DFT results

Crystal  Symmetry  Theory  Result
AuPd5Fe6  Immm  r²SCAN  magnetisation 1.44 T; spin polarisation at Fermi level -59 %
YMg30VO32  P4/mmm  r2SCAN+U  magnetisation 0.057 T; spin polarisation at Fermi level 3 %
Ba2AgSi  Amm2  r²SCAN  magnetisation 0.062 T; spin polarisation at Fermi level 16 %
Rh12NiFe3  P4/mmm  r²SCAN  magnetisation 0.37 T; spin polarisation at Fermi level -15 %
Mn2Pd4InSn  R-3m  r²SCAN  magnetisation 0.79 T; spin polarisation at Fermi level -8 %
Al2Cu4MnMg  P4/mmm  r²SCAN  magnetisation 0.42 T; spin polarisation at Fermi level -7 %
Rh2Ni2Fe3  C2/m  r²SCAN  magnetisation 1.65 T; spin polarisation at Fermi level -66 %
Fe2ScO5B  Pbam  r2SCAN+U  magnetisation 0.49 T
Ru5CrV6  Immm  r²SCAN  magnetisation 0.23 T; spin polarisation at Fermi level 67 %
AgNi3La6  P2_1/m  r²SCAN  magnetisation 0.022 T; spin polarisation at Fermi level -2 %
Pu2Ba3LiO9  Cm  r²SCAN  magnetisation 0.050 T
dichromium phosphide  P-62m  r²SCAN  magnetisation 0.28 T; spin polarisation at Fermi level 57 %
EuMoO4Cl  P-1  r²SCAN  magnetisation 0.55 T
GaCo6MgC2  Fm-3m  r²SCAN  magnetisation 0.62 T; spin polarisation at Fermi level 11 %
Rh12FeB6  Im-3  r²SCAN  magnetisation 0.41 T; spin polarisation at Fermi level -26 %
C22H28CuN2O10  P-1  r2SCAN+rVV10  magnetisation 0.021 T
CrAgF4  P2_1/c  r2SCAN+U  magnetisation 0.45 T
MnCdH2F8  C2/m  r2SCAN+U+rVV10  magnetisation 0.25 T
GdSeO4Cl  C2/m  r²SCAN  magnetisation 0.71 T
Sr2LaMn2O7  I4mm  r2SCAN+U  magnetisation 0.54 T; spin polarisation at Fermi level 100 %
MnWNbTa  F-43m  r²SCAN  magnetisation 0.13 T; spin polarisation at Fermi level -58 %
RhCo4Hf  F-43m  r²SCAN  magnetisation 1.07 T; spin polarisation at Fermi level -41 %
Gd5Sn4  Pnma  r²SCAN  magnetisation 1.71 T; spin polarisation at Fermi level 100 %
Mn7EuO12  Im-3  r2SCAN+U  magnetisation 1.92 T; spin polarisation at Fermi level 100 %